- tetragonal Sc<sub>3</sub>Cu<sub>3</sub>SiSe<sub>8</sub> [P-4, No. 81], biaxial ε<sub>∥</sub> = -3.6%, (001) plane: PET-OMAD-S (machine-learned potential) volume 23.4 Å³/atom
- MnCoPtNi [Pmmm], +0.75% biaxial strain in the (001) plane: HSE06 (remark: without LO-TO splitting) top optical phonon 250 cm-1